Computed values

r2SCAN+rVV10 shifted to the HSE06 gap gives RbLaSiTe4 [P21/m, #11] a refractive index in the long-wavelength limit of 2.60, a high-frequency relative permittivity of 6.76, an index of refraction at 589 nm of 2.95, a birefringence in the long-wavelength limit of 0.152, a birefringence (λ = 589 nm) of 0.375 and a direct absorption edge (α = 1 μm⁻¹) of 2.08 eV.

DFT (r2SCAN) gives ScMg5Ag4 [P4/mmm] a λ at the reflectance dip of 570 nm and a dip reflectance of 68 %.